crystal; case; method; remark; electric quadrupole coupling constant C_Q of the O-17 nucleus [MHz]
amorphous InGaZnO4 (cooled at 270 K/ps); "O atom (bonded to 1 Ga and 3 Zn; 2.50 Å from the defect) at interstitial H (charge +1; as a hydroxyl; nearest metals Ga at 2.5 Å, Ga at 2.6 Å, Ga at 2.7 Å, In at 2.8 Å and Zn at 2.8 Å)"; LAK on r2SCAN geometries; "such values missed their lab check; a learned potential made the glass"; 4.84